{"compound": "BAs (F-43m) with 3.12% of the As atoms replaced by Si (1.1×10²¹ cm⁻³)", "system": "neutral dopants on a regular lattice, r2SCAN cell of the dopant-free crystal, SOC off", "method": "TASK on r²SCAN geometries", "remark": "not checked against measurements", "relative band velocity at E_F (doped/undoped, with the dopant-array band-folding correction)": 0.98, "band-unfolding weight on the Fermi surface [%]": 97, "relative Si weight in the band's Fermi-surface states [%]": 3.1, "contribution of the replaced host atom to the band at the Fermi surface before doping [%]": 1.8}
{"compound": "aqueous ligand substitution ([Ag(CH2N5)(H2O)] + CH2N5⁻ = [Ag(CH2N5)2]⁻ + H2O)", "system": "ligand, in any protonation state: 5-aminotetrazolate", "method": "PBE0-D3(BJ)/SMD//B3LYP-D4 with 12 explicit outer waters", "remark": "the same calculation in ωB97M-V/SMD missed its lab check; the method's mean absolute error on like measurements is 3.3 log units", "log10 of the stability constant at 25 °C": 4.5}
{"compound": "F-terminated m-HfO2(-111) (18.3 F nm⁻²)", "system": "ligand transfer F* + CH3COOH → CH3COO* + HF, which hands CH3COO to a top Hf atom (originally bonded to 5 F and 3 O), 1.31 nm² slab cell", "method": "ωB97M-V//r²SCAN+rVV10", "remark": "not checked against measurements; other bonds change too; the ligand ends on another atom; the starting site has a lower form; the surface is metastable, as it has a lower form", "reaction energy ΔE = E(separated products) − E(separated reactants) [eV]": -0.70}
{"compound": "GaP (gallium phosphide)", "system": "H_i, total spin moment of 1 μB in the 0 charge state and 0 μB in the -1 charge state, with a metastable structure in the -1 charge state", "method": "DD-r²SCAN", "remark": "one charge is never the lowest (negative U)", "charge-state transition level (0/−1) referenced to the VBM [eV]": 1.67, "charge-state transition level (0/−1) under the CBM [eV]": 0.68}
{"compound": "α-cristobalite SiO2(101) with 4.9 single silanols per nm²", "system": "N atom (in C8H17N2Ni; bonded to 2 C and Ni; accepting an H bond from O; one of 2 alike) of the adsorbed product of the step O-H* + Ni(iPr-amd)2 → O-Ni(iPr-amd)* + HiPr-amd (iPr-amd = N,N'-diisopropylacetamidinato), coverage 0.61 per nm²", "method": "PBEsol ΔSCF on r²SCAN+rVV10 geometries", "remark": "its lab check passed, but had no case like this; the product may have lower forms", "E_B(N 1s) (adsorbate-free surface E_vac = 0, calibrated to one experimental line) [eV]": 403.85}
{"compound": "4H-silicon carbide", "system": "C_Si-Sc_Si, 4H polytype, charge 0, spin 1/2, on the hexagonal site of Si and the quasi-cubic site of Si, about Cs symmetry, nucleus: C with 4 Si at 1.88 to 1.89 Å, 2.93 Å from the atom with the most spin", "method": "r²SCAN on HSE06 geometries", "remark": "in a test radical the isotropic part was over 25% off the all-electron value", "carbon-13 contact hyperfine coupling [MHz]": 15.4, "¹³C anisotropic hyperfine parameter b (A∥ = a + 2b) [MHz]": 4.31}
{"compound": "fluorinated α-Al2O3(0001) (5.1 terminal + 5.1 bridging F nm⁻²)", "system": "recoil ejection of AlF2 from the surface, collective outward surface-normal recoil of 14.82 eV on AlF2 with its co-shared ligands, 2 Al-O and 2 F-Al substrate bonds, Al 1.61 Å below the highest atom, 1.37 nm² cell, 0 K, one trajectory", "method": "r²SCAN molecular dynamics", "AlF2 height at 91.7 fs relative to its initial position [Å]": 3.50}
{"compound": "AlTiN2", "space_group": "I4_1/amd", "system": "interstitial Br diffusion, stable site: Br in place of N, N pushed out, slowest path, the [001] direction", "method": "r²SCAN+rVV10 + harmonic transition-state theory on rescaled r²SCAN geometries and vibrations", "remark": "not checked against measurements; the small cell strains the interstitial, raising its energy; the small cell strains the saddle, raising its energy; one saddle of the network is mostly a move of host atoms, with an assumed prefactor; a lower path may have been missed; most of the impurity would be trapped at vacancies, so a measured diffusivity would be lower", "log10 diffusivity (m²/s, T = 100 °C)": -70.0, "log10 diffusivity (m²/s, T = 400 °C)": -41.7, "log10 diffusivity (m²/s, T = 800 °C)": -28.6, "Arrhenius activation energy E_a of diffusion at 400 °C [eV]": 4.69, "common logarithm of the diffusion frequency factor D₀ in m²/s at 400 °C": -6.6}
{"compound": "reaction SiF3N(CH3)2* → N(CH3)2* + SiF3* on Mo/Si-terminated tetragonal MoSi2(110)", "method": "rev-vdW-DF2", "remark": "DFT didn't follow the whole path", "breaking N-Si bond distance at the TS [Å]": 1.82, "TS imaginary mode frequency with a frozen slab (absolute value) [cm⁻¹]": 86, "net QTAIM charge on the adsorbate in the transition state [e]": -0.30, "ZPE(TS) − ZPE(reactant state) [eV]": -0.02}
{"compound": "AlN(0001) 2×2 (N adatoms, H-covered)", "system": "reaction GeH4(g) + H* → GeH3* + H2(g) (exchange with a surface group; the molecule's H atom bonds to the surface group's H atom, and the rest of the molecule stays on the surface) at a surface N adatom, in-plane supercell area 1.00 nm²", "method": "rev-vdW-DF2//r²SCAN+rVV10", "remark": "not checked against measurements; other bonds change too; the product isn't quite the equation's", "net reaction energy including product desorption, from separated reactants to separated products [eV]": 2.22, "desorption energy of the volatile product [eV]": 0.09}
{"compound": "O on N's site near the interface of pseudomorphic Al0.25Ga0.75N on GaN(0001)", "system": "4.2 Å into the GaN from interface 1, the Ga face, (0001), of GaN against Al0.25Ga0.75N", "method": "DFT-r2SCAN", "remark": "one site in one model; shallow levels aren't counted", "sole stable charge state within the GaN band gap [e]": 1}
{"compound": "amorphous phase of Ni36Al54O10", "system": "rapidly cooled from the liquid state", "method": "LDA on PBEsol geometries", "remark": "its elements have begun to separate, so it may depend on the cell's size; a learned potential made the glass", "N(E_F) [states/(eV atom)]": 0.33}
{"compound": "Si0.5Ge0.5(100)-p(2×2) (clean, asymmetric-dimer model)", "system": "surface Si atom (bonded to 3 Ge, and to N of the adsorbate; 0.3 Å below the adsorbate-free surface's top heavy atom) beside intact adsorbed SiMe3(NHSiMe3), adsorbed at an areal density of 0.82/nm²", "method": "r²SCAN ΔSCF on r²SCAN+rVV10 geometries", "remark": "its lab check passed, but had no case like this; one random arrangement of the alloy", "E_B(Si 2p3/2) (adsorbate-free surface E_vac = 0, calibrated to one experimental line) [eV]": 105.01, "ΔE_B(Si 2p3/2) relative to the substrate line [eV]": 0.80, "Si 2p3/2 initial-state shift vs. the substrate line [eV]": 0.77, "Si 2p3/2 XPS shift due to final-state effects, measured from the substrate's own peak [eV]": 0.03}
{"compound": "ligand exchange Ir(acac)(COD) + BCl3 → Ir(COD)Cl + BCl2OC(CH3)(CHC(CH3)(O)) in the gas phase", "system": "acac: acetylacetonate, cod: 1,5-cyclooctadiene", "method": "ωB97M-V//ωB97X-D3(BJ)", "remark": "not checked against measurements", "enthalpy of the singlet transition state for step 2 of 2 relative to the separated reactants at 298 K [kJ/mol]": -38.1}
{"compound": "a-In–Ga–Zn–O with cation ratio In:Ga:Zn = 3:1:2", "system": "In atom (bonded to 6 O; 3.76 Å from the defect) at interstitial H (charge -1; as H on metal; nearest metals Zn at 1.6 Å, Zn at 1.8 Å, Zn at 3.0 Å, Zn at 3.6 Å and Ga at 3.7 Å)", "method": "LAK on r²SCAN geometries", "remark": "such values missed their lab check, which had only other elements; a learned potential made the glass; usually not the lowest form at this charge; includes a lasting rearrangement of the glass", "quadrupole coupling constant C_Q of ¹¹⁵In [MHz]": -132}
{"compound": "reaction Rh(cod)(Cp)* → Rh(cyclo[CH2CH2CHCHCH2CHCHCH])(Cp)* + H* on Rh(111) precovered with 7.6 CO per nm²", "system": "1.57 nm² cell, cod: 1,5-cyclooctadiene", "method": "rev-vdW-DF2", "remark": "the barrier may be too high, as the path starts above the reactants' lowest state", "breaking C-H bond distance at the TS [Å]": 1.60, "TS imaginary mode frequency with a frozen slab (absolute value) [cm⁻¹]": 381, "net QTAIM charge on the adsorbate in the transition state [e]": 0.85, "ZPE(TS) − ZPE(reactant state) [eV]": -0.10}